- NH3(ads) → NH2(ads) + H(ads) on Mo(110) at a F precoverage of 10.7 nm⁻², 1.12 nm² cell: harmonic transition-state theory on rev-vdW-DF2 (remark: this method missed its lab check on clean surfaces' barriers; the layer has a lower arrangement that the search missed; the barrier may be too high, as the path starts above the reactants' lowest state; any barrier to entering the layer is left out) log10(reaction probability per collision from the gas) at 300 °C, site blocking by the layer ignored -0.2
- H2* → 2 H* on C2H5-precovered Ru(10-15) (5.9 C2H5/nm²), 1.35 nm² cell: harmonic transition-state theory on rev-vdW-DF2 (remark: this method missed its lab check on clean surfaces' barriers; the barrier may be too high, as the path starts above the reactants' lowest state; counts from the reactant's rearranged layer; the top may be too high, as its layer is in a higher form than the reactant's; the search may have missed a lower arrangement of the layer) log10(reaction probability per collision from the gas) at 300 °C, site blocking by the layer ignored -4.4
- reaction Rh(cod)(Cp)* → Rh(cyclo[CH2CH2CHCHCH2CHCHCH])(Cp)* + H* on Rh(111) precovered with 5.1 H per nm², 1.57 nm² cell, cod: 1,5-cyclooctadiene: harmonic transition-state theory on optB88-vdW//rev-vdW-DF2 (remark: the same calculation in rev-vdW-DF2 missed its lab check on clean surfaces' barriers; any barrier to entering the layer is left out; may be too fast, as any rise to the separated fragments isn't counted) log10(reaction probability per collision from the gas) at 300 °C, site blocking by the layer ignored 0.0
- reaction Ir(MeCp)(cod)* → Ir(cyclo[C(CH2)CHCHCHCH])(cod)* + H* on Ir(111) precovered with 1.2 (MeCp) per nm², 1.61 nm² cell, cod: 1,5-cyclooctadiene: harmonic transition-state theory on RPBE//rev-vdW-DF2 (remark: any barrier to entering the layer is left out; may be too fast, as any rise to the separated fragments isn't counted) log10(reaction probability per collision from the gas) at 300 °C, site blocking by the layer ignored -18.7